Calculated properties

r2SCAN run on HfZnSi2 [P4/nmm] finished: volumetric mass density = 7.95 g/cm^3, ΔE vs. competing phases = 62 meV/atom, cohesive energy E_c = 4.66 eV atom⁻¹, electronic DOS g(E_F) = 0.20 per eV per atom
r2SCAN run on Ti2V2C7S8 [P3, no. 143] finished: E_f = -0.78 eV atom⁻¹